[HSE06] rhombohedral MgCN2 (space group R-3m, No. 166), -0.5% (11-20) biaxial strain: theoretical min. direct gap = 5.883 eV, strain energy = 0.581 meV atom⁻¹, mean biaxial stress (tension positive) = -1.514 GPa
[HSE06] cubic SrMgIn2 (space group Fm-3m, No. 225): ΔEf = -0.32 eV/atom
[LDA] monoclinic C3IN (space group P2_1/m, No. 11): theoretical energy band gap = 2.64 eV
[PBEsol] monoclinic AgAu2TeSe3I (space group Cm, No. 8), +3% strain along [001], no Poisson relaxation: theoretical energy band gap = 0.39 eV
[r2SCAN] orthorhombic K3HF2 (space group Immm, No. 71): static dielectric constant κ = 6.0
[SevenNet-0 (machine-learned potential)] cubic ReFe2In (space group Fm-3m, No. 225) (remark: without LO-TO splitting): highest phonon wavenumber at q = 0 (without LO–TO splitting) = 187 1/cm
[N12] cubic KYRuH6 (space group F-43m, No. 216): ν (Hill average) = 0.276, polycrystalline longitudinal sound velocity = 5.106 km/s, polycrystalline transverse sound velocity = 2.841 km/s, Debye temperature from elastic wave velocities = 432.3 K
[r2SCAN] orthorhombic GaAlN2 (space group Pmmn, No. 59), at a pressure of 4 GPa: average volume per atom = 8.7 Å^3/atom
[r2SCAN+SOC] orthorhombic LaRhGa (space group Amm2, No. 38): average volume per atom = 22.6 Å^3/atom
[PBEsol] cubic Y3PbC (space group Pm-3m, No. 221): bulk modulus B = 85 GPa
[WC] tetragonal Cd5SSe4 (space group I-4, No. 82) (remark: doubtful: it includes the strain energy of another functional's geometry): ΔEf = -0.57 eV/atom
[rev-vdW-DF2] trigonal Mg2In2Se5 (space group P-3m1, No. 164) (remark: without LO-TO splitting): highest phonon wavenumber at q = 0 (without LO–TO splitting) = 288 1/cm